formula & functional & remark & result \\
\hline
SiCl3OC(CH3)(CHC(CH3)(O))/IrSi(011) (Si-terminated, cell axes b < a < c) & rev-vdW-DF2 & a lower, chelated state may have been missed & zero-point energy change on adsorption 0 eV; net Bader charge on the adsorbate -1.37 e; work function change on adsorption (one adsorbate per 1.57 nm²) -0.06 eV; highest harmonic wavenumber of the adsorbate 3082 cm-1 \\
SiH3Cl adsorbed on the Ni/Si termination of NiSi(111) & rev-vdW-DF2 & - & zero-point energy change on adsorption 0.01 eV; net Bader charge on the adsorbate -0.03 e; work function change on adsorption (one adsorbate per 1.16 nm²) -0.20 eV; highest harmonic wavenumber of the adsorbate 2194 cm-1 \\